HSEsol gives stannite Cu2ZnGeSe4 [I-42m] a formation energy of -0.49 eV/atom.
r²SCAN gives CsMgPO$_4$ [No. 147] a formation energy of -2.72 eV/atom.
r²SCAN gives lanthanum gold arsenide (LaAuAs$_2$) [No. 42] a formation energy of -0.92 eV/atom.
PBE+D3 predicts that AgSe$_2$O$_5$ [No. 15] has a formation energy of -0.60 eV/atom.
r²SCAN gives NaMgVO4 [Cmcm] a formation energy of -2.66 eV/atom.
r²SCAN gives cesium tin bromide (CsSnBr$_3$) [No. 2] a formation energy of -1.35 eV/atom.
GGA-PBE predicts that rubidium strontium gadolinium oxide (Rb$_3$Sr$_2$Gd$_3$O$_8$) [No. 166] has a formation energy of -2.62 eV/atom.
HSE predicts that Ba$_4$NF$_5$ [No. 10] has a formation energy of -3.08 eV/atom.
r²SCAN predicts that barium bismuth arsenide (Ba$_3$BiAs) [No. 62] has a formation energy of -1.26 eV/atom.
r2SCAN0 predicts that TlB$_2$F$_7$ [No. 166] has a formation energy of -2.96 eV/atom.
r²SCAN predicts that Ca4Ru8B7 [Pm] has a formation energy of -0.30 eV/atom.
r²SCAN gives Be$_3$B$_{11}$C$_2$ [No. 8] a formation energy of -0.10 eV/atom.
r2SCAN+U gives manganese chromium oxide (MnCrO$_4$) [No. 7] a formation energy of -1.91 eV/atom.
r²SCAN predicts that Si5O(PO4)6 [R-3] has a formation energy of -2.60 eV/atom.
r²SCAN predicts that rubidium lutetium fluoride (RbLu$_2$F$_7$) [No. 65] has a formation energy of -4.14 eV/atom.
r2SCAN+U+rVV10 gives niobium molybdenum chloride (NbMoCl$_7$) [No. 12] a formation energy of -1.39 eV/atom.
r²SCAN gives potassium palladium fluoride (K$_2$PdF$_4$) [No. 139] a formation energy of -2.37 eV/atom.
GGA-PBE predicts that Cs$_2$TeF$_6$ [No. 225] has a formation energy of -2.46 eV/atom.
r²SCAN predicts that Li4Mn5O9 [P1] has a formation energy of -2.13 eV/atom.
GGA-PBE predicts that Fe3AuN [Pm-3m] has a formation energy of -0.07 eV/atom.
r²SCAN gives Co3TmB2 [P6/mmm, hexagonal] a formation energy of -0.46 eV/atom.
r²SCAN gives intermetallic BaSrAuBi [No. 216] a formation energy of -1.00 eV/atom.
r²SCAN predicts that lithium barium aluminum antimonide (LiBaAlSb$_2$) [No. 156] has a formation energy of -0.78 eV/atom.
r²SCAN predicts that mercury cadmium fluoride (Hg$_2$CdF$_4$) [No. 129] has a formation energy of -1.81 eV/atom.